DFT results

harmonic transition-state theory on r2SCAN+rVV10//rev-vdW-DF2 gives the elementary step MoO₂(C₂H₅)I* + * → MoO₂I* + C₂H₅* on Mo(110) (remark: the same calculation in rev-vdW-DF2 missed its lab check on barriers; a bond is so stretched that an adsorbate may be little more than its pieces) a log10 of the backward rate constant in s⁻¹ (300 °C, per site at unit coverages) of 4.1.

harmonic transition-state theory on RPBE//rev-vdW-DF2 gives the reaction Ru(Me-amd)(CO)* → Ru(CO)* + Me-amd* on Ru(10-11) (Me-amd: N,N'-dimethylacetamidinate) a log10 of the backward rate constant in s⁻¹ (300 °C, per site at unit coverages) of 7.4.